First-principles data

- dimethylaminosilane (DMAS) adsorbed on a bare Mo(110) slab, not dissociated, surface concentration 0.89E14 cm-2: r2SCAN+rVV10 (remark: at best metastable, as a reacted form is lower in r2SCAN+rVV10) d_min(Si_ads-Mo_surf) 2.54 Å, d_min(N_ads-Mo_surf) 2.30 Å, d_min(H_ads-Mo_surf) 1.82 Å, largest Si-H bond length change, adsorbed minus free molecule 0.229 Å, largest Si-N bond length change, adsorbed minus free molecule 0.127 Å, largest C-N bond length change, adsorbed minus free molecule 0.024 Å
- SiH3SiHSiH3 on Si-terminated tetragonal MoSi2(112) with 19.4 preadsorbed Mo atoms per nm², A = 1.24 nm²: rev-vdW-DF2 (remark: the surface itself rearranges; a bond is so stretched that an adsorbate may be little more than its pieces; the layer rearranges into a lower form than its reference; an adsorbed state may be short-lived) d_min(Si–Mo), adsorbate Si to surface Mo 2.45 Å, d_min(H–Mo), adsorbate H to surface Mo 1.76 Å, d_max(Si-H) within the adsorbate 1.75 Å, longest intra-adsorbate Si-Si bond length 2.92 Å